Simulation summary

formula & case & method & remark & result \\
\hline
a-SiO$_2$ (4.1 OH/nm²) & band of the O-H stretch of hydrogen-bonded OH bonded to Si (the highest in wavenumber of 3 such; one mode per cell) at the reacting site after the step O-H* + SiMe3(NC4H8) → O-SiMe2(NC4H8)* + CH4, 1.5 nm² surface cell & rev-vdW-DF2 & one small patch, and a learned potential made the glass; the product may have lower forms & bond length averaged over the stretching bonds 0.997 Å \\
H–Si(100)(2×1) with one Si–H bond per dimer atom & band of the Si-C stretch of CH bonded to two C and Si (mixed with the motion of the slab's own bonds; one mode per cell) at the reacting site after the step Si-H* + CoCp2 → Si-C5H5* + CoH(C5H5), 1.2 nm² surface cell & PBEsol & the product may have lower forms & bond length averaged over the stretching bonds 1.936 Å \\
β-Si3N4(0001) with 6.0 NH2 and 6.0 NH per nm² & band of the symmetric Hf-N stretch of NH2 bonded to Hf (one mode per cell) at the reacting site after the step N-Hf(NH2)(NEtMe)2* + NH3 → N-Hf(NH2)2(NEtMe)* + HNEtMe (earlier: Hf(NEtMe)4 binds at N-H and loses NEtMe as HNEtMe, then NH3 replaces the grafted group's NEtMe with NH2, releasing HNEtMe), 1.5 nm² cell & PBEsol & the product may have lower forms & bond length averaged over the stretching bonds 2.049 Å \\
pristine (0001) facet of alpha-Al$_2$O$_3$ & band of the Hf-O stretch of O bonded to Al and Hf (mixed with the antisymmetric Al-O stretch of O bonded to three Al and Hf; Al-O stretch of O bonded to three Al and Hf; one mode per cell) at the reacting site after the step HfCl3* → HfCl2* + Cl* (earlier: HfCl4 dissociates at its bond to Cl), 1.4 nm² surface cell & r2SCAN+rVV10 & other bonds also changed, which the equation doesn't show; the product may have lower forms & bond length averaged over the stretching bonds 1.916 Å; Cartesian spring constant between the bonded atoms along the internuclear axis 22.1 eV/Å² \\
half a monolayer of O in threefold-hollow sites on Mo(110), 2×1 & band of the symmetric N-C stretch of CH3 bonded to N (one mode per cell) at the reacting site after the step SiMe3(NMe2) → SiMe3* + NMe2*, 1.1 nm² surface cell & r2SCAN+rVV10 & the product may have lower forms & bond length averaged over the stretching bonds 1.466 Å; Cartesian spring constant between the bonded atoms along the internuclear axis 17.5 eV/Å² \\
a-InGaZnO$_4$ (6.9 OH/nm²) & band of the symmetric Si-H stretch of SiH2 bonded to two O (one mode per cell) at the reacting site after the step O-SiH2(NEt2)* + H2O → O-SiH2(OH)* + HNEt2 (earlier: SiH2(NEt2)2 binds at O-H and loses NEt2 as HNEt2), 1.2 nm² surface cell & rev-vdW-DF2 & one small patch, and a learned potential made the glass; the product may have lower forms & bond length averaged over the stretching bonds 1.503 Å \\